DFT results

BaSr₂CaHf₂Ti₂O₁₂ in R3m was studied in DFT (PBEsol), where its calculated E_gap equals 2.55 eV.